Computed values

Zr3Ge in I-4, tetragonal; r2SCAN; mean energy for a set of vacant lattice sites: 2.44 eV